Simulation summary

| formula | case | method | remark | Δγ_GB (specific resistance change from the clean GB) [fΩ m²] | specific resistance [fΩ m²] | average probability of electron reflection [%] | Landauer conductance per unit cross-sectional area [×10¹⁵ S/m²] |
|---|---|---|---|---|---|---|---|
| Si-doped Σ11(113)[1-10] symmetric tilt grain boundary in bcc W | substitutional solute on the W site, 3.0 atoms nm⁻² | r2SCAN + Landauer transport | this method missed its lab check on pure metals' clean boundaries; the functionals differ widely on the added resistance; may not be converged | 0.33 | 1.67 | 58.9 | 0.3522 |
| Mo at the (11-21)[1-100] symmetric tilt grain boundary in hcp Ru | substituting for Ru, 1.19 solute atoms per nm² | PBEsol + Landauer transport | the same calculation in r2SCAN missed its lab check on pure metals' clean boundaries; may not be converged | 0.029 | 0.427 | 40.0 | 0.9363 |
| Cu at the symmetric Σ11 (113)[1-10] tilt GB in face-centered cubic Al | substitutional solute on the Al site, 7.56 atoms nm⁻² | PBEsol + Landauer transport | the same calculation in r2SCAN missed its lab check on pure metals' clean boundaries; the solute changed the boundary's structure; may not be converged | 0.146 | 0.435 | 39.8 | 0.9128 |
| Ti impurity at the Σ19 (331)/[1-10] symmetric tilt boundary of fcc Cu | substitutional solute on the Cu site, 3.59 atoms nm⁻² | PBEsol + Landauer transport | the same calculation in r2SCAN missed its lab check on pure metals' clean boundaries; may not be converged | 0.28 | 0.532 | 38.1 | 0.7165 |
| Ru at the Σ9 (221)[1-10] symmetric tilt grain boundary in fcc Ir | substituting for Ir, 2.25 solute atoms per nm² | r2SCAN + Landauer transport | this method missed its lab check on pure metals' clean boundaries; may not be converged | 0.020 | 0.654 | 56.2 | 0.8588 |
| Ag substituting for Ti at the (113) twin boundary in C54 TiSi2 | 2.79 solute atoms per nm², with a the shortest axis and c the longest | PBEsol + Landauer transport | the same calculation in r2SCAN missed its lab check on pure metals' clean boundaries; may not be converged | 0.32 | 1.98 | 54.2 | 0.2744 |